When the etch step (*CH2)(*O)2SiF + HF(g) + H2O(g) → (*O)2SiF2 + *CH3 + H2O(g) (HF breaking the Si-C back bond, with H2O as the proton's relay; CH2 in place of one of the site's O neighbours) on OH-terminated α-cristobalite SiO2(101) (4.9 single silanols/nm²) (1.63 nm² surface cell) is calculated with r2SCAN+rVV10, the Bader charge of the reacting Si atom at the transition state is 3.32 e, the Bader charge of the reacting C atom at the transition state is -1.38 e, the Bader charge of the reacting F atom at the transition state is -0.87 e and the Bader charge of the reacting O atom at the transition state is -1.16 e.